At the r2SCAN meta-GGA level, chalcopyrite silver aluminum diselenide in I-42d (+1% biaxial strain in the (001) plane) shows an E<sub>strain</sub> of 0.782 meV/atom and an average in-plane stress (σ<sub>xx</sub> + σ<sub>yy</sub>)/2 (tensile > 0) of 0.511 GPa. At the vdW-DF2 level, MoSe2 in C2/m (+0.75% biaxial strain in the (100) plane) shows an E<sub>strain</sub> of 1.141 meV/atom and an average in-plane stress (σ<sub>xx</sub> + σ<sub>yy</sub>)/2 (tensile > 0) of 1.116 GPa. At the PET-OMat-S (machine-learned potential) level, CoPt<sub>2</sub>Ni<sub>8</sub> in C2/m (+1% biaxial strain in the (010) plane, other dimensions held) shows an E<sub>strain</sub> of 3.171 meV/atom and an average in-plane stress (σ<sub>xx</sub> + σ<sub>yy</sub>)/2 (tensile > 0) of 4.208 GPa. According to SevenNet-l3i5 (machine-learned potential), Co4ZnSi3 in R3 (-2.4% biaxial strain in the (0001) plane, other dimensions held) has an E<sub>strain</sub> of 19.97 meV/atom and an average in-plane stress (σ<sub>xx</sub> + σ<sub>yy</sub>)/2 (tensile > 0) of -12.48 GPa. According to PET-OMat-S (machine-learned potential), tetragonal Fe<sub>4</sub>USi<sub>4</sub> in #87 (+2.4% biaxial strain in the (001) plane) (remark: not the ground state) has an E<sub>strain</sub> of 15.66 meV/atom and an average in-plane stress (σ<sub>xx</sub> + σ<sub>yy</sub>)/2 (tensile > 0) of 7.100 GPa. According to MACE-MPA-0 (machine-learned potential), Pr2O3 in P-3m1 (-3.6% biaxial strain in the (11-20) plane, other dimensions held) has an E<sub>strain</sub> of 37.75 meV/atom and an average in-plane stress (σ<sub>xx</sub> + σ<sub>yy</sub>)/2 (tensile > 0) of -11.42 GPa. According to PET-OMAD-S (machine-learned potential), Lu<sub>2</sub>C<sub>2</sub>N<sub>4</sub>O in C2/c (-1% biaxial strain in the (001) plane) has an E<sub>strain</sub> of 1.233 meV/atom and an average in-plane stress (σ<sub>xx</sub> + σ<sub>yy</sub>)/2 (tensile > 0) of -1.802 GPa. At the PET-OMat-S (machine-learned potential) level, Lu<sub>6</sub>TaO<sub>12</sub> in R-3 (-1% biaxial strain in the (0001) plane) shows an E<sub>strain</sub> of 2.604 meV/atom and an average in-plane stress (σ<sub>xx</sub> + σ<sub>yy</sub>)/2 (tensile > 0) of -3.326 GPa.